Calculated properties

We ran r2SCAN meta-GGA on an O atom (neighbours Ga at 1.86 Å (which has 4 O), In at 2.13 Å (5 O), In at 2.24 Å (5 O), In at 2.25 Å (5 O); 2.49 Å from the defect) at an O vacancy holding two H (charge 0; as two H on metals; the missing O was bonded to 2 In and 1 Ga; nearest metals Ga at 1.7 Å, In at 2.0 Å, In at 2.4 Å, Ga at 3.3 Å and Zn at 3.8 Å) in InGaZnO$_4$ in a low-density amorphous state at 4.75 g/cm³ (remark: such values missed their lab check; a learned potential made the glass) and found that its ¹⁷O quadrupole coupling C_Q (eQV_zz/h) is 2.28 MHz and its quadrupolar asymmetry is 0.58.